crystal  space group  functional  net magnetic moment μ [Bohr magnetons per atom]
Cr2MoCu12  I4/m  MVS  0.52